| Formula | Symmetry | Case | Theory | Remark | HSE06 migration energy for vacancy-mediated O diffusion along the most favorable pathway [eV] |
|---|---|---|---|---|---|
| MgNb2O6 | Pbcn | - | HSE06 (on a learned potential's structures, which DFT didn't relax again where its forces were small, with any size correction from that potential's own relaxations, and in HSE06's lattice) | here with no correction for the supercell's size | 1.06 |
| bunsenite (NiO) | - | - | a search for hops corrected in HSE06 (with a learned potential, which alone relaxed some or all structures) | here with no correction for the supercell's size | 2.59 |
| delafossite CuFeO2 | R-3m | - | a search for hops corrected in HSE06 (with a learned potential, which alone relaxed some or all structures) | here with no correction for the supercell's size | 0.60 |
| rhombohedral BaTiO3 | - | - | HSE06 (on a learned potential's structures, which DFT didn't relax again where its forces were small, with any size correction from that potential's own relaxations, and in HSE06's lattice) | here with no correction for the supercell's size | 0.40 |
| Ba3Hf2O7 | I4/mmm | ion: O, by: vacancy, directions: 1 | a search for hops corrected in HSE06 (with a learned potential, which alone relaxed some or all structures) | - | 0.72 |
| BaBi2Ta2O9 | Fmm2 | - | HSE06 (on a learned potential's structures, which DFT didn't relax again where its forces were small, with any size correction from that potential's own relaxations, and in HSE06's lattice) | here with no correction for the supercell's size | 0.68 |
| CaCu2O4 | I41/a | - | a search for hops corrected in HSE06 (with a learned potential, which alone relaxed some or all structures) | - | 1.37 |
| Dy2HfO5 | P-1 | ion: O, by: vacancy, directions: 1 | a search for hops corrected in HSE06 (with a learned potential, which alone relaxed some or all structures) | here with no correction for the supercell's size | 1.03 |